DFT results

Crystal  Symmetry  Case  Theory  Remark  Result
rhombohedral La3 Sb1 Te3  R3c  -  r2SCAN+rVV10  -  ΔE_f -1.80 eV/atom
tetragonal B2 Be4 W5  I4/mmm  -  r2SCAN  -  ΔE_f 0.10 eV/atom
orthorhombic B2 C2 Mg1  Pnnm  (100) surface  r2SCAN+rVV10  may be polar  E_surf 1.99 J m⁻²
monoclinic scandium(III) telluride (Sc2Te3)  C2/m  -  r2SCAN+rVV10  -  magnetic moment per atom 0.00 Bohr magnetons per atom
ZrRuF8  P21/c  -  r2SCAN+rVV10  -  magnetic moment per atom 0.00 Bohr magnetons per atom
SrCoMoN3  P21/c  -  r2SCAN  -  ΔE_f -0.64 eV/atom
tetragonal Co1 Pd5 Sc1 Ti1  P4/mmm  -  r2SCAN  the magnetic order is undecided  maximum on-site magnetic moment 1.83 μ_B; magnetisation μ_0M 0.14 T; Fermi-level spin polarization magnitude 58 %
triclinic Se7 Sn3  P1  -  r2SCAN+rVV10  -  volume 27.0 Å3/atom